formula	symmetry	functional	remark	formation energy [eV per atom]
C2H14F4O5TeZr	P-1	r2SCAN+D3(BJ)	doubtful: it includes the strain energy of another functional's geometry	-1.3